Simulation summary

reaction Ru(C6H6)(tmm)* → Ru(CH2C(CH)CH2)(C6H6)* + H* on Ru(0001) precovered with 7.5 CO per nm², 1.59 nm² cell, tmm: trimethylenemethane by RPBE//rev-vdW-DF2 (remark: the reactant is unbound in this method, so this means little) -> activation energy (Ea) relative to the adsorbed reactant state 0.21 eV
MgO in Fm-3m, B on Mg's site next to Li on Mg's site, in its lowest form at each charge by HSE06 (remark: the supercell may bias an open shell's anisotropy; not checked against measurements) -> shift of the defect formation energy on -1.5% hydrostatic volume change, q = -1, Fermi level pinned at the valence band maximum 15 meV, shift of the defect formation energy on +1.5% hydrostatic volume change, q = -1, Fermi level pinned at the valence band maximum -24 meV, ΔEf at -2% biaxial strain in the (001) plane, lowest-energy defect orientation, q = -1, EF = E_VBM -113 meV, change in defect formation energy at -1% strain under uniaxial stress along [110] for charge state -1, most favorable orientation, Fermi level at the VBM -80 meV, change in defect formation energy at +1% strain under uniaxial stress along [110] for charge state -1, most favorable orientation, Fermi level at the VBM -97 meV
a-In–Ga–Zn–O with cation ratio In:Ga:Zn = 3:1:1, O atom (of a hydroxyl; neighbours In at 2.20 Å (which has 5 O), In at 2.22 Å (5 O), In at 2.40 Å (6 O); H at 1.003 Å; 1.0 Å from the defect) at interstitial H (charge +1; as a hydroxyl; nearest metals In at 2.6 Å, Ga at 2.7 Å, In at 2.7 Å, In at 2.8 Å and In at 2.8 Å), 1 eV broadening applied, energy calibrant: measured ZnO peak by r2SCAN with a full core hole (remark: not checked against measurements; a learned potential made the glass) -> cross section at the 1st of 4 maxima in the O K-edge NEXAFS spectrum 0.70 Mb, σ_abs at O K-edge peak 2 of 4 0.59 Mb, peak absorption cross section σ_peak at the oxygen K edge (3rd peak out of 4) 1.37 Mb, maximum cross-section of the 4th of 4 peaks in the O K-edge absorption spectrum 0.39 Mb
P_In near the Al2O3/In-terminated InP(001) interface, distance into InP from interface 1 of 0.4 Å, interface 1 being the upper (001) face of InP with cation termination, against Al2O3, neighbours 3 O + 2 P by TASK (remark: one site in one model; includes a wider rearrangement of the stack; a charge may be bound only by the small cell; the same calculation in HSE06 missed its lab check) -> U_eff (q = +1) -1.16 eV
reaction Ti(CH3NCH2)* → Ti* + CH3NCH2* on Si/Ti-terminated C54-TiSi2(131) (axes a < b < c) by optB88-vdW//rev-vdW-DF2 (remark: this method puts whole depositions too far uphill) -> ΔE_rxn (species adsorbed separately) 0.38 eV
AlN, Al-site W, charge +1, spin 1, about C3v symmetry, nucleus: Al with 4 N at 1.89 to 1.91 Å, 3.26 Å from the atom with the most spin, mean of 3 alike by HSE06 (remark: the sign means little, as η is near 1) -> ²⁷Al CQ -1.64 MHz, asymmetry parameter η 0.91
monoclinic HfO2 in P21/c, Ca on Hf's site next to Ta on Hf's site, charge 0, spin 1/2, about C1 symmetry, nucleus: Ta with 7 O at 1.87 to 2.24 Å, part of the defect, 3.85 Å from the atom with the most spin by HSE06 (remark: transition-metal guests' couplings missed their lab check; this charge is never the stable one; the PAW potential made test molecules' isotropic parts too large; the isotropic part lacks core polarization; in a test radical the isotropic part was over 25% off the all-electron value) -> smallest-magnitude principal value of the ¹⁸¹Ta hyperfine coupling tensor -0.20 MHz, ¹⁸¹Ta principal hyperfine constant of second-largest magnitude -0.53 MHz, ¹⁸¹Ta hyperfine tensor principal value of largest magnitude -0.55 MHz
N diffusion along the bcc W Σ5[001](210) STGB by PBEsol (remark: the same calculation in r2SCAN missed its lab check) -> activation energy for diffusion along [001] (including any defect formation energy) 0.95 eV, activation energy for diffusion along [1-20] (including any defect formation energy) 1.92 eV, change in diffusion activation energy from bulk to boundary (direction of lowest activation energy) 0.19 eV, segregation-corrected activation energy difference, Qgb + E_seg − Q_bulk (easiest direction) -2.65 eV
exchange reaction Ir(CH3)3F3(g) + Al(CH3)3(g) → Ir(CH3)4F2(g) + Al(CH3)2F(g) by ωB97M-V//ωB97X-D3(BJ) -> Eckart tunneling coefficient of the highest-lying transition state at 100 °C 1, Eckart tunneling coefficient of the highest-lying transition state at 200 °C 1, Eckart tunneling coefficient of the highest-lying transition state at 300 °C 1, Eckart tunneling coefficient of the highest-lying transition state at 400 °C 1
pristine Mo(110) slab, band of the C-H stretch of CH3 bonded to two Mo and Pt (the highest in wavenumber of 3 such; one mode per cell) at the reacting site after the step Pt(MeCp)Me3 → Pt(MeCp)Me2* + Me*, in-plane cell area of 1.1 nm² by r2SCAN+rVV10 (remark: such values missed their lab check in r2SCAN+rVV10; other bonds also changed, which the equation doesn't show; the product may have lower forms) -> harm. freq. 3045 cm-1, anharmonic frequency (Morse estimate) 2911 cm-1, harmonic wavenumber with deuterium substituted for hydrogen 2245 cm-1
Al5Y3O12 garnet, interstitial Cl atom by r2SCAN (remark: the spin is unsure; a lower state may be missing) -> N_unpaired (q = +3) 0.0
monoclinic ZrO2 in P21/c, Zr-site Si adjacent to an O interstitial, charge +1, at a 3-fold site of O, C1 symmetry, local vibrational mode: the only one, mainly a stretch of O-O by r2SCAN (remark: its lab check passed, but had no case like this) -> isotopic shift in harmonic frequency when the defect's ¹⁶O is replaced by ¹⁸O -29.7 cm-1, ν_harm(¹⁸O) − ν_harm(¹⁶O) for substitution of one oxygen atom 1.35 Å from the O of the defect -29.4 cm-1